Computed values

## arsenopyrite-type rhodium diantimonide
HSE06 results
calculated minimum direct band gap: 0.27 eV